At the DFT (PBE) level, calcite-type ScBO₃ ((0001)-plane biaxial strain: +1.2%) shows a calculated smallest direct gap of 4.104 eV.
According to DFT (PBE), ordered In₀.₅Al₀.₅N in R3m ([0001] axis strained uniaxially by +1.6%) has a calculated smallest direct gap of 0.376 eV. As measured, In0.5Al0.5N (alloy, wurtzite, P63mc) has an optical gap of 2.56 eV (film, sputtered on sapphire, degenerate n-type 10^20-10^21 cm-3, Burstein-Moss shifted).
At the HSE06@PBE level, ordered Sn₀.₅Ge₂.₅N₄ in F4̄3m ([001] axis strained uniaxially by +0.8%) shows a calculated smallest direct gap of 2.520 eV.
According to PBEsol0, 1T-SnSe2 in P-3m1 (+3% biaxial strain in the (0001) plane, other dimensions held) (remark: doubtful: the step to a band edge, which was taken from another method's bands, may not hold here) has a calculated smallest direct gap of 1.437 eV. Experimentally, unstrained SnSe2 (CdI2 type (C6), P-3m1) has a smallest direct gap of 1.62 eV (direct transition, optical absorption).